Computed values

Task: estimate the GGA-PBEsol result for oxygen-site nitrogen (N_O) (3-fold site) in Al₂Rb₂As₂O₇ [Imm2, #44] (7.14% N).
Answer: total spin magnetic moment of the cell 1 Bohr magnetons and maximum spin magnetic moment on a single atom 0.555 Bohr magnetons

Q: What does r2SCAN meta-GGA give for tin-site bismuth (Bi_Sn) in SnGe₂O₆ [C2/c, #15] (1 in 4)?
A: The total spin magnetic moment of the cell is 1 Bohr magnetons and the maximum spin magnetic moment on a single atom is 0.185 Bohr magnetons.